CdTe (P3m1) | PBE+D3(BJ) | calculated band gap: 0.64 eV; vs experiment: CdTe (phase not stated): band gap = 1.44 eV (300 K, direct; zincblende and wurtzite not distinguished)